| Crystal | Case | Theory | Remark | Result |
|---|---|---|---|---|
| single N₂ molecule on freestanding graphene with a pore formed by removing one six-carbon ring and substituting O for the 6 edge atoms | - | r2SCAN+rVV10 | r2SCAN+rVV10 missed its lab check on the few such cases measured | energy of the penetration transition state with respect to the free gas 0.080 eV; physisorption binding energy E_b (negative for a bound state) -0.130 eV; translocation barrier measured from the physisorption minimum 0.211 eV |
| one CO2 molecule on free-standing monolayer h-BN with a six-atom hole (one ring) whose 6 rim atoms each carry one H | - | r2SCAN+rVV10 | r2SCAN+rVV10 missed its lab check on the few such cases measured; bonds of the sheet break open; the molecule pulls one of the sheet's atoms from its place; one such state, which may not be the lowest | energy relative to the free gas (chemisorbed) -0.71 eV |
| one Ne atom on free-standing pristine monolayer 1T-PtSe2 | - | r2SCAN+rVV10 | r2SCAN+rVV10 missed its lab check on the few such cases measured; bonds of the sheet break open; may not be converged | energy of the penetration transition state with respect to the free gas 5.59 eV; translocation barrier measured from the physisorption minimum 5.64 eV |
| one O2 molecule on free-standing monolayer 1H-WSe2 with two Se vacancies, one in each face and as close as they can be | - | RPBE-D3(0) on r2SCAN+rVV10 geometries | r2SCAN+rVV10 missed its lab check on the few such cases measured; one such state, which may not be the lowest | energy relative to the free gas (dissociated and chemisorbed) -7.89 eV |
| one Ar atom on free-standing graphene with a six-atom hole (one ring) whose 6 rim atoms each carry one H | - | HSE06-D3(BJ) on r2SCAN+rVV10 geometries | r2SCAN+rVV10 missed its lab check on the few such cases measured; partly strain, at r2SCAN+rVV10's lattice constant | energy of the penetration transition state with respect to the free gas 2.30 eV; translocation barrier measured from the physisorption minimum 2.42 eV |
| isolated He atom on suspended monolayer h-BN with one N monovacancy | the relaxed defect's two sides differ, and one is called the upper | HSE06-D3(BJ) on r2SCAN+rVV10 geometries | r2SCAN+rVV10 missed its lab check on the few such cases measured; partly strain, at r2SCAN+rVV10's lattice constant | energy of the penetration transition state with respect to the free gas 3.62 eV; barrier to pass through the sheet from its physisorption well on the upper side 3.64 eV |
| one Ne atom on free-standing monolayer h-BN with a four-atom hole (one N and its three neighbours) whose 6 rim atoms each carry one H | - | RPBE-D3(0) on r2SCAN+rVV10 geometries | r2SCAN+rVV10 missed its lab check on the few such cases measured; partly strain, at r2SCAN+rVV10's lattice constant | energy of the penetration transition state with respect to the free gas 0.59 eV; translocation barrier measured from the physisorption minimum 0.64 eV |
| one Kr atom on free-standing graphene with a six-atom hole (one ring) | - | rev-vdW-DF2 on r2SCAN+rVV10 geometries | r2SCAN+rVV10 missed its lab check on the few such cases measured; partly strain, at r2SCAN+rVV10's lattice constant | energy of the penetration transition state with respect to the free gas 0.47 eV; translocation barrier measured from the physisorption minimum 0.60 eV |